Computed values

Compound	Case	Theory	Remark	Infrared intensity (per cell, field normal to the surface) [km/mol]
α-cristobalite SiO2(101) slab bearing 4.9 single silanols (≡Si-OH) per square nanometer of surface	band of the Si-O stretch of O bonded to Hf and Si (mixed with the Hf-O stretch of O bonded to Hf and Si; one mode per cell) at the reacting site after the step Hf-O-H* + TiCl4 → Hf-O-TiCl3* + HCl (earlier: HfCl4 binds at O-H and loses Cl as HCl, then H2O replaces the grafted group's Cl with OH, releasing HCl (three times)), slab model with a cell area of 1.6 nm²	r²SCAN+rVV10	not checked against measurements; the product may have lower forms	310